Calculated properties

With HSE06 defect energies in mass action, we obtain for hexagonal 4H-SiC with Al at a doping level of 10^19.2 cm⁻³ (growth conditions: 1525 °C, anion share 0.8) a log10 of the holes per cm³ of 18.01, a log10 of the compensating charge per cm³ of 15.33 and a supersaturation of -0.0546 eV.
With VASP (PBEsol), we obtain for Ta-doped WSe2 (10^20.6 cm⁻³) grown at 600 °C with an anion share of 0.3 a log10 of the holes per cm³ of 20.60, an acceptor level of 0.0789 eV and a supersaturation of -0.140 eV.
Calculations on Nb-doped WS2 (10^20.7 cm⁻³) grown at 1100 °C with an anion share of 0.8 with our DFT code (r2SCAN) yield a log10 of the holes per cm³ of 20.70 and a supersaturation of -0.133 eV.